Calculated properties

tetragonal CuAl2AsSe2 (I-4m2, No. 119) / TASK / average electron effective mass 0.32 m_0
CrFeCoSi (F-43m) / vdW-DF-cx / density of states N(E) averaged over approximately EF ± 0.2 eV 0.760 states/eV per atom / mean Fermi speed 1.420 10⁵ m/s / electron spin polarization in an energy window around EF 99.06 % / largest local magnetic moment (spin contribution) 1.615 μB
NaHClBr (Cm), +0.75% biaxial strain in the (100) plane / HSE06+BSE / lowest direct exciton binding energy 0.991 eV / spectral position of the lowest-energy bright exciton 4.751 eV / real part of the complex refractive index at 589 nm with excitonic effects 1.843
Sn2Ge3S2Te3 (Cm) / r2SCAN / heat of formation -0.16 eV/atom